Ca2Cu2PAs (P-6m2), (11-20) surface, 6.1 Å film; BEEF-vdW; ionization energy: 4.41 eV
cubic HfNH (110) surface (F-43m, cubic), 7.0 Å thick film; DFT-HSE06; ionization energy: 4.95 eV
orthorhombic In2GaSb3 (010) surface (Imm2, orthorhombic), 6.8 Å thick film; DFT (LDA); ionization energy: 4.63 eV
rhombohedral RbSbTe2 (11-20) surface (R3m, rhombohedral), 6.7 Å thick film; HISS; ionization energy: 4.58 eV
trigonal RbKNaSb (10-10) surface (P-3m1, trigonal), 4.9 Å thick film; DFT-PBEsol; ionization energy: 1.90 eV
Sr2LuNbO6 (P21/c), (010) surface, 11.6 Å film; r²SCAN+D3(BJ); ionization energy: 5.80 eV
monoclinic MoSi2O6 (001) surface (C2/c, monoclinic), 9.7 Å thick film; SCAN+rVV10; ionization energy: 7.26 eV
monoclinic LaInO3 (lanthanum indate) (P21/m, monoclinic), (010) surface, 8.2 Å thick film; DFT-HSE06; ionization energy: 6.11 eV
rhombohedral CaHgO2 (11-20) surface (R-3m, rhombohedral), 3.6 Å thick film; DFT (LDA); ionization energy: 5.39 eV
tetragonal CaTaNO2 (100) surface (I4/mcm, tetragonal), 5.4 Å thick film; r²SCAN+D3(BJ); ionization energy: 5.27 eV
rhombohedral ordered Cd0.2Hg0.6Zn0.2Te (11-20) surface (R3m, rhombohedral), 9.1 Å thick film; DFT (LDA); ionization energy: 5.23 eV
HfSn2PtSe8 (Cm), sheet, 2 layers; DFT (LDA); ionization energy: 5.81 eV
orthorhombic RbSnCl3 (rubidium tin trichloride) (Amm2, orthorhombic), (010) surface, 11.4 Å thick film; HISS (remark: doubtful: the cells may differ in a second way, such as a distortion that only some of them made, so their differences needn't come from the stated change); ionization energy: 6.13 eV
orthorhombic Sr2CdSb2 (010) surface (Cmc21, orthorhombic), 8.8 Å thick film; DFT-HSE06; ionization energy: 3.24 eV
Sr4O3F2 (C2/m), (010) surface, 3.6 Å film; DFT (LDA); ionization energy: 3.24 eV
InGa3P3As (R3m), (11-20) surface, 9.9 Å film; HISS; ionization energy: 5.79 eV